formula	functional	remark	result
film of P-4m2 InGaAs₂(112) [zincblende (110)] on Fmmm Cs₂P₃(100)	r²SCAN+rVV10	-	work of separation 0.451 J/m²; shortest distance across 2.54 Å; interface dipole 2.30 eV
film of Fm-3m niobium nitride (100) on Pnma lead chloride (100)	r²SCAN+rVV10	this method failed a lab check: work of separation	work of separation 0.724 J/m²
film of I-4 zinc gallium selenide (001) on P4₂/nmc hafnium oxide (001)	r²SCAN+rVV10	-	work of separation 0.757 J/m²; shortest distance across 1.89 Å; interface dipole 1.07 eV
film of I4₁/amd tin(100) on I4/mcm ditantalum silicide (101)	r²SCAN+rVV10	-	work of separation 2.50 J/m²; shortest distance across 2.60 Å; contact potential -0.0594 eV